Simulation summary

compound & symmetry & case & method & remark & result \\
\hline
orthorhombic Mn$_2$Fe$_2$Pt$_3$ & Imm2 & - & HSE06 hybrid DFT & - & computed band gap 0.00 eV \\
cubic V$_4$RhPt & F-43m & +3.6% (001) biaxial strain & HSE06 hybrid DFT & - & computed band gap 0.00 eV \\
Sr2Sn3O8 & C2/m & - & evGW@r2SCAN & - & computed minimum direct energy gap 5.456 eV \\
Ti2Au3 & Cmcm & - & PET-OMat-S (machine-learned potential) & without LO-TO splitting & highest optical phonon frequency at Γ 224 cm^-1 \\
orthorhombic Ni$_5$In$_3$ & Cmmm & +0.8% (010) biaxial strain & DFT (PBEsol) & - & computed band gap 0.00 eV \\
monoclinic Hf$_2$Nb$_3$Te$_4$ & Cm & [001], [010] shear strain component = +2.4% & r2SCAN+D3(BJ)-ATM & - & density of electronic states g(E) within roughly 0.2 eV on either side of the Fermi level 0.392 states/eV per atom \\
rhombohedral Sn$_7$SSe$_5$Te & R3m & with the lattice vectors of Pb$_7$SSe$_5$Te & TASK & - & computed band gap 0.74 eV \\
trigonal sodium lithium zinc selenide (NaLiZnSe2) & P3m1 & - & SevenNet-0+D3(BJ) (machine-learned potential) & - & C44 17.09 GPa; VRH Poisson's ratio 0.290; speed of sound (longitudinal, polycrystalline) 3.762 km/s; S-wave velocity of the polycrystalline material 2.044 km/s; θ$_D$ from elastic constants 249.2 K \\
orthorhombic AgSbSe & Pnma & [001] axis strained uniaxially by +0.8% & HSE06 hybrid DFT & - & longest Sb–neighbour distance in the first coordination sphere 2.887 Å \\
trigonal ordered Mg$_{0.125}$Cd$_{0.5}$Zn$_{0.375}$S & P3m1 & - & r2SCAN meta-GGA & - & ΔE$_f$ -0.94 eV per atom \\
BaCrS2 & P4/nmm & +3% biaxial strain in the (001) plane, other dimensions held & WC & - & computed band gap 0.00 eV \\
tetragonal Ti$_2$FeIr$_2$CuGa$_2$ & P-4m2 & -1.5% (001) biaxial strain & BEEF-vdW & doubtful & E$_{strain}$ 4.930 meV per atom; ⟨σ$_∥$⟩ (tension positive) -3.447 GPa \\
triclinic CH$_7$Ga$_3$O & P-1 & -3.6% biaxial strain in (010), no Poisson relaxation & rVV10 & - & mean NN distance 1.504 Å; shortest Ga–neighbor distance in the first coordination shell 1.548 Å; longest Ga–neighbour distance in the first coordination sphere 1.763 Å \\
tetragonal ordered Si$_{0.5}$Sn$_{0.5}$ & I-4 & -0.8% (001) biaxial strain & BEEF-vdW & doubtful & CBM effective mass 0.13 m₀ \\
monoclinic B$_2$Al$_3$AsSb$_4$ & Cm & - & r2SCAN meta-GGA & - & atomic volume 23.5 Å³ per atom \\
orthorhombic ordered Cd$_{0.4}$Mg$_{0.6}$S$_{0.6}$Se$_{0.4}$ & Imm2 & +0.8% (010) biaxial strain & r2SCAN meta-GGA & - & CBM effective mass 0.21 m₀ \\